lillianite Bi2Pb3S6
functional: optB88-vdW
ΔE_f: -0.5 eV atom⁻¹